Q: What does HSE06 give for the (001) facet of monoclinic NaAsS2 (space group C2/c) (film thickness 11.0 Å)?
A: The ionization potential (IP) is 5.6 eV.

Task: estimate the r2SCAN result for a neutral potassium vacancy defect (Vac_K) (next to 4 K and 6 Tl) in orthorhombic KTl (space group Cmce) (in the thallium-rich limit, using a cell of 24 atoms).
Answer: defect formation energy 0.7 eV

Q: What does r2SCAN give for an arsenic-on-iron substitution (As_Fe) in tetragonal diiron boride (space group I4/mcm) (1 of 16 replaced)?
A: The mean density of states in a window of roughly ±0.4 eV centred on EF is 0.506 states/eV per atom, the spin polarisation of the electronic states near the Fermi level is -42.06 %, the total spin magnetic moment of the cell is 33.41 μ_B and the largest on-site spin moment is 2.566 μ_B.

Task: estimate the r2SCAN+rVV10 result for In substituting for Ge (site 3 of 4) in Ge7Si3 (space group I-4m2) (1 in 21) (remark: doubtful: it includes the strain energy of another functional's geometry).
Answer: energy of substitution 0.9 eV

Task: estimate the HSE06+D3(BJ) result for InGaAl2Se6 (space group Cm) (remark: doubtful: it includes the strain energy of another functional's geometry).
Answer: formation energy referenced to the Cmc21 phases of InAlSe3 and GaAlSe3 4.235 meV per atom

Task: estimate the r2SCAN result for the (110) facet of tetragonal Ti4AgAl5 (space group P4/mmm) (film thickness 4.0 Å).
Answer: electron work function 3.9 eV

Q: What does HSE06 give for a neutral magnesium vacancy defect (Vac_Mg) in tetragonal MgRh4Zn2In (space group P4/mmm) (supercell size: 32 atoms) (remark: doubtful)?
A: The mean density of states in a window of roughly ±0.4 eV centred on EF is 0.368 states/eV per atom.

Task: estimate the HSE06 result for the (110) facet of alpha-thorium tetrachloride (film thickness 9.1 Å).
Answer: ionization potential (IP) 9.2 eV

Q: What does r2SCAN give for the (11-20) surface of Al4N3P (space group P3m1) (6.5 Å film)?
A: The ⟨dNN⟩ is 1.879 Å, the film thickness measured between the outermost atomic centers is 6.389 Å and the closest atom–atom distance is 1.769 Å.

Q: What does r2SCAN+SOC give for the (110) facet of tetragonal Sc2HfCu (space group P4/mmm) (film thickness 4.4 Å)?
A: The electron work function is 3.2 eV.

Task: estimate the r2SCAN+rVV10 result for a neutral V-on-Mo antisite in V2MoCr (space group P4/mmm) (32-atom cell, from the pure elements).
Answer: defect formation energy 0.1 eV

Q: What does r2SCAN+D3(BJ)-ATM give for the (010) facet of monoclinic VInF3 (space group C2/m) (film thickness 8.0 Å)?
A: The largest on-site spin moment is 2.001 μ_B.

Task: estimate the PBEsol result for the (010) facet of monoclinic RuRh2Pt6 (space group C2/m) (film thickness 3.9 Å).
Answer: calculated band gap 0.0 eV

Task: estimate the PBEsol+DMFT result for the (100) facet of tetragonal Ir8Co (space group I4/mmm) (film thickness 8.0 Å).
Answer: maximum PM-phase persistent d-shell moment 0.461 μ_B, largest instantaneous d-shell moment m_inst 1.573 μ_B and quasiparticle mass renormalization 1.134

Q: What does r2SCAN+SOC give for a neutral nitrogen vacancy defect (Vac_N) (next to 1 Al and 5 Sc) in monoclinic Sc4In3AlN8 (space group Pm) (32-atom supercell, elemental reference states) (remark: doubtful: it includes the strain energy of another functional's geometry)?
A: The defect formation energy is 4.5 eV.

Task: estimate the r2SCAN result for a (10-10) film of Y3PtIn3Sn2 (film thickness ~13 Å, plane indexed on the ordered lattice, Si replacing the outermost Sn atoms).
Answer: calculated band gap 0.0 eV